Simulation summary

Within MACE-MPA-0 (machine-learned potential), BaCuO2 in P3121 is found to have a bulk modulus B$_0$ of 75 GPa. In experiments on BaCuO2 (Im-3m), the bulk modulus is 114 GPa.